Computed values

We ran optB88-vdW on AlGa₃Pt₂Sc₂ (Cm, No. 8) and found that its density of states within about 0.4 eV of the Fermi energy is 0.402 states/eV per atom.